Calculated properties

| Formula | Symmetry | Theory | Remark | Result |
|---|---|---|---|---|
| intermetallic LaW2Al4 | I4/mmm, no. 139 | OFR2 | - | volume 17.7 A^3/atom |
| MgGa2GeO6 | R3, no. 146 | HSE | - | calculated band gap 4.99 eV |
| cubic spinel cadmium indate | - | DD-RSH-CAM | - | calculated band gap 3.68 eV |
| ordered Cd0.25Mg0.75Te0.25S0.25Se0.5 | Amm2, no. 38 | SevenNet-0 (machine-learned potential) | - | bulk modulus B 42 GPa |
| intermetallic Ag4Zn | Immm, no. 71 | HSE | without LO-TO splitting | maximum zone-center phonon frequency (no LO-TO splitting) 151 cm⁻¹ |
| CdLaYAl | F-43m | HISS | - | calculated band gap 0.00 eV |
| sodium yttrium indium chloride (NaYIn2Cl6) | R3, no. 146 | PET-MAD-S 1.6 (machine-learned potential) | - | Voigt–Reuss–Hill shear modulus 7.48 GPa; Young's modulus (Voigt–Reuss–Hill average) 19.60 GPa; C11 29.40 GPa; C12 17.50 GPa; C13 11.29 GPa; C33 20.92 GPa |
| Ba3Mg2Cu2As4 | P-3m1 | HSE | - | E_f -1.01 eV/atom |